Calculated properties

GaTe (R3m); r2SCAN + spin-orbit coupling; valence spin splitting 0.00 meV; valence spin splitting coefficient α 0.09 eV Å; conduction spin splitting 23 meV; conduction spin splitting coefficient α 0.73 eV Å
monoclinic La8FeIn2 (C2/m); r²SCAN (remark: With all its spins parallel, the crystal lies 6.3 meV per spin above this order in r2SCAN, which is far less than in the model. So its spins don't follow the model, and none of these values can be relied on); mean spins with what they induce (Fe) 1.07 μB
hexagonal ScVC2 (P6_3/mmc); r²SCAN; quadrupole coupling size (V) 6.14 MHz; highest NQR line (V) 1.32 MHz; field gradient Vzz (C) 2.00 ×10²¹ V/m²; field gradient's asymmetry (C) 0.00
rhombohedral Na4Sc3AsS8 (R-3m); r2SCAN + spin-orbit coupling; valence spin splitting 0.00 meV; valence spin splitting coefficient α 0.00 eV Å; conduction spin splitting 0.00 meV; conduction spin splitting coefficient α 0.00 eV Å
orthorhombic YSc2NiCu2Al3 (Amm2); r²SCAN; formation energy -0.53 eV/atom
rhombohedral Rb2CdSnCl6 (R-3); r2SCAN+rVV10; volume 29.7 Å³/atom
rhombohedral CsTl2BiBr6 (R3); r2SCAN+rVV10; field gradient Vzz (Cs) 6.02 ×10²¹ V/m²; field gradient's asymmetry (Cs) 0.00; quadrupole coupling size (Cs) 0.499 MHz; highest NQR line (Cs) 0.107 MHz; field gradient Vzz (Bi) -1.08 ×10²¹ V/m²; field gradient's asymmetry (Bi) 0.00
L21 Fe2VSn; r²SCAN; absorption of a small sphere in water (400 to 700 nm) 13 μm²/μm³; absorption of a small sphere in water (700 to 1350 nm) 4.6 μm²/μm³
trigonal KNaSO4 (P3m1); r²SCAN; electrons per atom (filled shells, K 3p) 6.0; band centre from the valence band top (filled shells, K 3p) -10.90 eV; electrons per atom (filled shells, S 3p) 1.2; band centre from the valence band top (filled shells, S 3p) -5.78 eV; electrons per atom (filled shells, O 2p) 5.0; band centre from the valence band top (filled shells, O 2p) -2.48 eV
monoclinic SmBi3S6 (P2_1/m); r2SCAN+rVV10; electron effective mass 0.88 m_e
orthorhombic Y2ZnIn2 (Amm2); r²SCAN; magnetisation 0.051 T; spin polarisation at Fermi level 17 %
monoclinic Ti6C3O2 (C2/m); r²SCAN (remark: metallic, and in good metals electrons carry most of the heat); electronic thermal conductivity by Wiedemann Franz at 300 K 25 W/(m K); bulk over shear modulus 1.56; longitudinal sound speed 8.90 km/s; transverse sound speed 5.24 km/s; mean sound speed 5.80 km/s; Debye temperature 782 K; minimum lattice thermal conductivity 2.2 W/(m K)